Simulation summary

| Formula | System | Theory | Remark | Total electron-impact ionization cross section at 70 eV [Å²] | Total electron-impact ionization cross section at 100 eV [Å²] | Total electron-impact ionization cross section at 200 eV [Å²] | Total electron-impact ionization cross section at 500 eV [Å²] | Total electron-impact ionization cross section at 1000 eV [Å²] |
|---|---|---|---|---|---|---|---|---|
| gaseous Al(tBu)3 | name: tris(tert-butyl)aluminium | binary-encounter-Bethe (BEB) theory on Hartree-Fock orbitals with an ωB97M-V threshold | not checked against measurements | 35.6 | 34.4 | 27.0 | 15.6 | 9.43 |
| gaseous IrCl2(NH2) | name: amidodichloroiridium | binary-encounter-Bethe (BEB) theory on Hartree-Fock orbitals with an ωB97M-V threshold | not checked against measurements; Hartree-Fock's electronic state may differ from DFT's | 14.1 | 13.7 | 11.0 | 6.48 | 3.93 |
| gaseous ZrCl3 | name: zirconium trichloride | binary-encounter-Bethe (BEB) theory on Hartree-Fock orbitals with an ωB97M-V threshold | not checked against measurements; Hartree-Fock's electronic state may differ from DFT's | 13.1 | 12.6 | 9.81 | 5.66 | 3.41 |
| gaseous TiCl2(OH) | name: dichloro(hydroxo)titanium | binary-encounter-Bethe (BEB) theory on Hartree-Fock orbitals with an ωB97M-V threshold | not checked against measurements; Hartree-Fock's electronic state may differ from DFT's | 11.6 | 11.2 | 8.98 | 5.32 | 3.24 |
| gaseous Zn(OtBu) | name: (tert-butoxo)zinc | binary-encounter-Bethe (BEB) theory on Hartree-Fock orbitals with an ωB97M-V threshold | not checked against measurements | 14.9 | 14.7 | 12.1 | 7.47 | 4.66 |
| gaseous RhH(PF3)2 | name: hydridobis(trifluorophosphine)rhodium | binary-encounter-Bethe (BEB) theory on Hartree-Fock orbitals with an ωB97M-V threshold | not checked against measurements; Hartree-Fock's electronic state may differ from DFT's | 14.8 | 15.6 | 13.9 | 9.04 | 5.71 |
| gaseous Pd(OAc) | name: (acetato)palladium | binary-encounter-Bethe (BEB) theory on Hartree-Fock orbitals with an ωB97M-V threshold | not checked against measurements; its ionization threshold is unsure; Hartree-Fock's electronic state may differ from DFT's | 12.4 | 12.6 | 10.7 | 6.67 | 4.14 |
| gaseous SnCl2(AsH3) | name: (arsine)dichlorotin | binary-encounter-Bethe (BEB) theory on Hartree-Fock orbitals with an ωB97M-V threshold | not checked against measurements | 15.3 | 14.3 | 10.6 | 5.93 | 3.51 |
| gaseous FeBr(CO)3 | name: bromotricarbonyliron | binary-encounter-Bethe (BEB) theory on Hartree-Fock orbitals with an ωB97M-V threshold | not checked against measurements; Hartree-Fock's electronic state may differ from DFT's; a ground state's spin is unsure | 13.5 | 13.7 | 11.6 | 7.32 | 4.59 |
| gaseous PdMe2 | name: dimethylpalladium | binary-encounter-Bethe (BEB) theory on Hartree-Fock orbitals with an ωB97M-V threshold | not checked against measurements; Hartree-Fock's electronic state may differ from DFT's | 12.1 | 11.8 | 9.62 | 5.78 | 3.54 |
| gaseous Co(SiH3)(CO)2 | name: dicarbonyl(silyl)cobalt | binary-encounter-Bethe (BEB) theory on Hartree-Fock orbitals with an ωB97M-V threshold | not checked against measurements; its ionization threshold is unsure; Hartree-Fock's electronic state may differ from DFT's; a ground state's spin is unsure | 12.1 | 12.0 | 10.1 | 6.31 | 3.95 |
| gaseous ZnCl(dmp) | name: chloro(3-dimethylaminopropyl)zinc | binary-encounter-Bethe (BEB) theory on Hartree-Fock orbitals with an ωB97M-V threshold | not checked against measurements | 20.5 | 20.1 | 16.4 | 9.94 | 6.15 |